First-principles data

[DFT (LDA)] NiCo3Mo2 (space group P-6m2) (remark: doubtful: it includes the strain energy of another functional's geometry): enthalpy of formation = 0.21 eV atom⁻¹
[BEEF-vdW] Ta2NbWGe2Si6 (space group I4mm): enthalpy of formation = -0.29 eV atom⁻¹
[TM] Cu2MoMg (space group P4/mmm): enthalpy of formation = 0.16 eV atom⁻¹
[vdW-DF2] ZnMg3Se4 (space group Amm2): enthalpy of formation = -1.26 eV atom⁻¹
[PET-OMat-S (machine-learned potential)] CuIn4AlSe8 (space group P-42m): enthalpy of formation = -0.56 eV atom⁻¹
[DFT (r2SCAN)] PbGeSi8 (space group R3m): enthalpy of formation = 0.15 eV atom⁻¹
[r2SCAN+rVV10] In4GaP5 (space group Imm2) (remark: doubtful: it includes the strain energy of another functional's geometry): enthalpy of formation = -0.37 eV atom⁻¹
[r2SCAN+SOC] GaNb (space group Cmcm): enthalpy of formation = -0.42 eV atom⁻¹
[DFT-PBEsol] ScAgNa2Cl6 (space group R-3): enthalpy of formation = -1.70 eV atom⁻¹
[r2SCAN+SOC] As2S2Te (space group R3m) (remark: doubtful: it includes the strain energy of another functional's geometry): enthalpy of formation = -0.03 eV atom⁻¹
[DFT-PBEsol] SnPbGe7Si (space group Cm): enthalpy of formation = 0.11 eV atom⁻¹
[DFT (r2SCAN)] YAuNi (space group Imma): enthalpy of formation = -0.51 eV atom⁻¹
[r2SCAN+SOC] Tl3La3S3TeSe2 (space group Cm): enthalpy of formation = -1.62 eV atom⁻¹
[hybrid DFT (HSE06)] Sn3C (space group P6_3mc): enthalpy of formation = 0.63 eV atom⁻¹
[DFT (LDA)] TlNiCoMn (space group F-43m): enthalpy of formation = 0.30 eV atom⁻¹
[DFT (r2SCAN)] MgSiPSb (space group I212121): enthalpy of formation = -0.27 eV atom⁻¹
[GAM] Zn4Sr2Ba2Si3Ge (space group I4mm): enthalpy of formation = -0.07 eV atom⁻¹
[PET-OMAD-S (machine-learned potential)] GaIn5Pd2Ir4 (space group I4/mmm): enthalpy of formation = -0.25 eV atom⁻¹
[SevenNet-l3i5 (machine-learned potential)] TaBi2NaO6 (space group R3): enthalpy of formation = -1.91 eV atom⁻¹
[MACE-MPA-0 (machine-learned potential)] Ca2BaSiO5 (space group P-42m): enthalpy of formation = -2.98 eV atom⁻¹
[DFT-PBEsol] CuNiZrSi2 (space group I-4m2): enthalpy of formation = -0.75 eV atom⁻¹
[MS1] GaIr2Ta (space group I4/mmm): enthalpy of formation = -0.60 eV atom⁻¹
[PET-OMat-S+D3(BJ) (machine-learned potential)] chalcopyrite copper aluminium disulphide (space group I-42d): enthalpy of formation = -0.88 eV atom⁻¹
[BLYP] Sc3LaN4 (space group P4/mmm) (remark: doubtful: it includes the strain energy of another functional's geometry): enthalpy of formation = -1.80 eV atom⁻¹